## Cu6Mn9O20 (C2/m), gap: HSE06, wavelength: 365, period: 100, width: 30, height: 150
r2SCAN+U with the gap of HSE06, with independent particles results
film n at 365 nm: 2.16
k_film(365 nm): 0.97

## triclinic Mn2FeWO6 (P1)
r2SCAN+U results
remark: without scattering by spins
κph,a (300 K, r2SCAN+U BTE): 3.44 W/(m·K)
lattice contribution to the thermal conductivity along b at 300 K (Peierls–Boltzmann equation, r2SCAN with a Hubbard U correction): 3.22 W/(m·K)
lattice thermal conductivity along the c axis at 300 K (BTE, r2SCAN+U): 3.20 W/(m·K)
lattice thermal conductivity along the most conductive direction at 300 K (BTE, r2SCAN+U): 3.60 W/(m·K)
average lattice thermal conductivity of the isotopically pure crystal at 300 K (BTE, r2SCAN+U): 3.20 W/(m·K)